With r²SCAN, we obtain for SrRh2B2 (I4/mmm) a CIE L* of 69, a CIELAB red-green coordinate a* of 0.00, a CIE b* of 5 and a CIELAB chroma C* of 5.

With r²SCAN, we obtain for CsCl-type LaMg a CIE L* of 81, a CIELAB red-green coordinate a* of 6, a CIE b* of 0.00 and a CIELAB chroma C* of 6.

With r²SCAN, we obtain for La2Pd3ZnGa4 (P-4m2) a CIE L* of 81, a CIELAB red-green coordinate a* of 2, a CIE b* of 9 and a CIELAB chroma C* of 9.

Calculations on Ca2LaPt3 (Cmmm, No. 65) with r²SCAN yield a CIE L* of 81, a CIELAB red-green coordinate a* of -2, a CIE b* of 10 and a CIELAB chroma C* of 10.

Calculations on GeSe (R-3m, No. 166) with r²SCAN+rVV10 yield a CIE L* of 71, a CIELAB red-green coordinate a* of 1, a CIE b* of 2 and a CIELAB chroma C* of 2.

With r²SCAN, we obtain for Mg2PtSn2 (C2/m, No. 12) a CIE L* of 77, a CIELAB red-green coordinate a* of 1, a CIE b* of -2 and a CIELAB chroma C* of 2.

With r²SCAN, we obtain for CaRu4B4 (P42/n) a CIE L* of 75, a CIELAB red-green coordinate a* of -2, a CIE b* of -1 and a CIELAB chroma C* of 2.

Calculations on CuSe (Cmcm, No. 63) with r²SCAN yield a CIE L* of 63, a CIELAB red-green coordinate a* of -12, a CIE b* of 10 and a CIELAB chroma C* of 16.

Calculations on CaPdGa3 (Cmcm, No. 63) with r²SCAN yield a CIE L* of 82, a CIELAB red-green coordinate a* of -2, a CIE b* of 7 and a CIELAB chroma C* of 7.

Calculations on BaAg6Si2 (P4/mmm) with r²SCAN yield a CIE L* of 80, a CIELAB red-green coordinate a* of 2, a CIE b* of -1 and a CIELAB chroma C* of 2.

With r²SCAN, we obtain for WFeCo2 (Fm-3m) a CIE L* of 78, a CIELAB red-green coordinate a* of 1, a CIE b* of 0.00 and a CIELAB chroma C* of 1.

With r²SCAN, we obtain for MgHfPd2Ga2 (P-3m1) a CIE L* of 73, a CIELAB red-green coordinate a* of 9, a CIE b* of -1 and a CIELAB chroma C* of 9.